According to r2SCAN+U, FeNbO4 [C2/m] has a single-crystal elastic constant C46 of -1.8 GPa.